First-principles data

Crystal; Symmetry; System; Method; Remark; Result
Na2PdC2; P-3m1; Ir_Pd, 1 in 6; AM05; doubtful; "cell spin magnetic moment 0.999 μ_B; maximum site-projected spin moment 0.523 μ_B"
PbFCl-type PrOCl; P4/nmm; (100) surface, 4.0 Å film; DFT-PBE; -; maximum site-projected spin moment 1.904 μ_B